At the DFT-r2SCAN level, the (201) facet of orthorhombic PdRhSn [Pnma, No. 62] shows a specific surface energy of 1.4 J/m2.
According to r2SCAN+U, the (10-1) facet of monoclinic FeGa4NaO8 [P2/m, No. 10] has a specific surface energy of 1.0 J/m2.
According to DFT-r2SCAN, the (102) surface of NiRhAl2 [P4/mmm] (no spin) has a specific surface energy of 1.8 J/m2.
At the r2SCAN+rVV10 level, the (11-1) surface of Cs4ON10 [C2] shows a specific surface energy of 0.3 J/m2.
According to DFT-r2SCAN, the (10-3) facet of monoclinic B6LiNa5O12 [C2, No. 5] has a specific surface energy of 0.4 J/m2.
At the DFT-r2SCAN level, the (211) facet of tetragonal Ce2Se4Sr [I-42d, No. 122] (remark: may be polar) shows a specific surface energy of 0.6 J/m2.
At the DFT-r2SCAN level, the (010) facet of orthorhombic N5Ni2Th7 [Cmmm, No. 65] (ISPIN = 1) shows a specific surface energy of 1.1 J/m2.
According to DFT-r2SCAN, the (100) surface of K2TlBi2F10 [P21/c] has a specific surface energy of 0.1 J/m2.
At the r2SCAN+rVV10 level, the (001) facet of tetragonal Co2Ge2MoTi [P-42c, No. 112] (ISPIN = 1) (remark: may be polar) shows a specific surface energy of 3.1 J/m2.
According to DFT-r2SCAN, the (011) facet of orthorhombic Ba6LiNb8O30Ru2 [Amm2, No. 38] has a specific surface energy of 1.2 J/m2.
At the DFT-r2SCAN level, the (001) facet of tetragonal AuFePd6 [P4/mmm, No. 123] shows a specific surface energy of 1.5 J/m2.
According to DFT-r2SCAN, the (11-23) surface of Fe3RhGe4 [R3] has a specific surface energy of 1.1 J/m2.
According to DFT-r2SCAN, the (101) facet of triclinic CCs5I4 [P-1, No. 2] has a specific surface energy of 0.1 J/m2.
At the r2SCAN+rVV10 level, the (103) facet of tetragonal As4CdGe2Zn [I-42m, No. 121] shows a specific surface energy of 0.8 J/m2.
According to DFT-r2SCAN, the (011) facet of orthorhombic Fe5Ga6Pd [Immm, No. 71] has a specific surface energy of 1.5 J/m2.
At the DFT-r2SCAN level, the (10-10) facet of hexagonal BN2O3Y3 [P-6m2, No. 187] (remark: may be polar) shows a specific surface energy of 1.1 J/m2.
At the DFT-r2SCAN level, the (100) facet of tetragonal Mn2Mo2Ru4SbTiZn2 [I4/mmm, No. 139] shows a specific surface energy of 2.0 J/m2.
At the DFT-r2SCAN level, the (112) facet of orthorhombic LaNO2Ti [Pna21, No. 33] shows a specific surface energy of 1.5 J/m2.
At the DFT-r2SCAN level, the (110) facet of cubic B3Co10Fe [Fm-3m, No. 225] shows a specific surface energy of 2.6 J/m2.
At the r2SCAN+rVV10 level, the (21-30) facet of hexagonal AlCuLa [P-62m, No. 189] shows a specific surface energy of 1.4 J/m2.
At the r2SCAN+rVV10 level, the (21-31) facet of rhombohedral Ge4Se3Te [R3m, No. 160] (remark: perhaps lowered by a distortion) shows a specific surface energy of 0.4 J/m2.
At the DFT-r2SCAN level, the (103) facet of tetragonal Cu2LiNbS4 [I-4, No. 82] shows a specific surface energy of 0.4 J/m2.
According to DFT-r2SCAN, the (0001) facet of trigonal Fe6MoTi2 [P-3m1, No. 164] has a specific surface energy of 2.5 J/m2.
According to DFT-r2SCAN, the (001) facet of orthorhombic AgNSZr [Pmmn, No. 59] has a specific surface energy of 0.6 J/m2.
According to DFT-r2SCAN, the (100) facet of orthorhombic B3Co4Mn2 [Pmma, No. 51] has a specific surface energy of 2.5 J/m2.
At the DFT-r2SCAN level, the (111) surface of BiTiOsO6 [P21] (remark: may be polar) shows a specific surface energy of 1.0 J/m2.
According to DFT-r2SCAN, the (001) surface of TaRhCu [Cmcm] has a specific surface energy of 2.3 J/m2.
According to DFT-r2SCAN, the (001) facet of monoclinic La3LiO7Ti [P21, No. 4] has a specific surface energy of 1.0 J/m2.
At the DFT-r2SCAN level, the (11-21) facet of hexagonal GeHoLi [P-62m, No. 189] shows a specific surface energy of 1.2 J/m2.
According to r2SCAN+rVV10, the (10-13) facet of hexagonal BiBrHg3SSe3 [P63mc, No. 186] (remark: perhaps lowered by a distortion) has a specific surface energy of 0.4 J/m2.
At the DFT-r2SCAN level, the (20-21) facet of hexagonal BCuS2 [P63/m, No. 176] (remark: perhaps lowered by a distortion) shows a specific surface energy of 0.2 J/m2.
According to DFT-r2SCAN, the (10-1) facet of monoclinic KNaTe4Ti2 [P2/c, No. 13] has a specific surface energy of 0.2 J/m2.